Ca₂AgTaO₆ (No. 11) by G0W0@r²SCAN, before the exciton → theoretical band gap by G0W0, before the exciton 1.98 eV
La₃BiO₆ (No. 63) by r2SCAN meta-GGA → volume 17.7 Å³ per atom
Na₂UTeO₇ (No. 74), temperature: 900, bands: hse06, carriers: electrons, doping: 19 by strained cells' levels (r²SCAN, without spin-orbit coupling) → electrons' deformation potential 1.3 eV
Fe₃AlH (No. 221) by r2SCAN meta-GGA → shear modulus 65 GPa, Young's modulus 171 GPa
chalcopyrite CdSiAs₂ by Boltzmann equation in r²SCAN → share of the lattice thermal conductivity that is tunnelling between modes at 300 K by the Boltzmann equation in r2SCAN 1.53 %, ratio of the best direction's lattice thermal conductivity to the worst's at 300 K by the Boltzmann equation in r2SCAN 1.12, lattice thermal conductivity in its worst direction at 300 K by the Boltzmann equation in r2SCAN 7.08 W/(m K), mean width of the phonons, as a share of their frequency, at 300 K by the Boltzmann equation in r2SCAN 0.99 %, mean lattice thermal conductivity at 300 K by the Boltzmann equation in r2SCAN 7.65 W/(m K)
InGaO₃ II by HSE06 hybrid DFT → theoretical least direct gap 3.54 eV, density 6.73 g/cm³, energy above competing phases 10 meV/atom [experiment: InGaO3 (β-Ga2O3 type, C2/m): band gap 3.3 eV (approximate)]
Mg2SnGeP4 (I-4) by r²SCAN+rVV10 → energy of formation -0.39 eV per atom
Nb₆Si₅ (No. 72), (001) facet by r2SCAN meta-GGA → surface energy 2.04 J/m²